First-principles data

crystal  case  method  lowest harmonic frequency ω_min [cm-1]
gaseous In2(C7H17N2O)2(Me)4 (C7H17N2O has SMILES CN(C)CC([O-])CN(C)C)  from the crystal with space group P-1, 1 formula unit per primitive cell, an ordered model of a disordered crystal  rev-vdW-DF2  11
gaseous Cu2(C10H21N2)2 (C10H21N2 has SMILES CCC(C)N=C(C)[N-]C(C)CC)  corresponding to the crystal of space group C2/c with a primitive cell of 2 formula units, using an ordered model of the disorder  rev-vdW-DF2  2